Calculated properties

## TiIrAl5 (No. 123)
MS-B86bl results
DOS near E_F (about ±0.4 eV): 0.414 states/eV per atom

## LaIr2Ge2 (P4/nmm)
HISS results
DOS near E_F (about ±0.4 eV): 0.401 states/eV per atom